Task: estimate the MS0 result for the indium gallium phosphide In5GaP6 [C2, #5] (remark: doubtful: it includes the strain energy of another functional's geometry).
Answer: enthalpy of formation -0.3 eV per atom

Task: estimate the DFT-r2SCAN result for Bi3TeSe3 [P21/m].
Answer: enthalpy of formation -0.3 eV per atom

Q: What does DFT (LDA) give for the strontium tin oxide Sr2SnO4 [Cmce, #64] (remark: doubtful: it includes the strain energy of another functional's geometry)?
A: The enthalpy of formation is -2.8 eV per atom.

Task: estimate the DFT-r2SCAN result for Mg2HgCd2S4Se [Imm2, #44].
Answer: enthalpy of formation -0.9 eV per atom

Task: estimate the DFT (LDA) result for intermetallic CaTaNbRu3 [I4/mmm, #139] (remark: doubtful: it includes the strain energy of another functional's geometry).
Answer: enthalpy of formation -0.2 eV per atom

Q: What does DFT-HSE06 give for the sodium lead iridium hydride NaPbIrH6 [F-43m, #216]?
A: The enthalpy of formation is -0.2 eV per atom.

Q: What does DFT-r2SCAN give for the zirconium molybdenum tungsten silicide Zr4MoW3Si4 [C2/m, #12]?
A: The enthalpy of formation is -0.6 eV per atom.

Q: What does DFT-HSE06 give for intermetallic Mg7InSn2 [I4/mmm, #139] (remark: doubtful: it includes the strain energy of another functional's geometry)?
A: The enthalpy of formation is -0.1 eV per atom.

Task: estimate the DFT-PBEsol result for intermetallic Sc5AuCu4 [P4/mmm, #123].
Answer: enthalpy of formation -0.4 eV per atom

Q: What does MACE-MPA-0 (machine-learned potential) give for Ti2Nb4Ni9 [Cm]?
A: The enthalpy of formation is -0.2 eV per atom.

Q: What does DFT-r2SCAN give for intermetallic Cu5Al2 [R-3m, #166]?
A: The enthalpy of formation is -0.1 eV per atom.

Q: What does DFT-r2SCAN give for the hafnium titanium gallium nitride Hf3Ti9Ga4N2 [Fmmm, #69]?
A: The enthalpy of formation is -0.7 eV per atom.

Q: What does DFT-HSE06 give for intermetallic V10CuAu [C2/m, #12]?
A: The enthalpy of formation is 0.0 eV per atom.

Q: What does DFT-r2SCAN give for Cr2Tl4F2ICl5 [C2/m, #12]?
A: The enthalpy of formation is -1.5 eV per atom.

Q: What does PET-OMat-S (machine-learned potential) give for intermetallic ScMnPb [P-62m, #189]?
A: The enthalpy of formation is -0.1 eV per atom.

Q: What does r2SCAN+rVV10 give for intermetallic TiTaMn [I4mm, #107] (remark: doubtful: it includes the strain energy of another functional's geometry)?
A: The enthalpy of formation is -0.1 eV per atom.